Hf2Te [P6_3/mmc] by r2SCAN => bulk modulus B 106 GPa
Ba2LuH3O2 [Cccm] by r2SCAN => bulk modulus B 59 GPa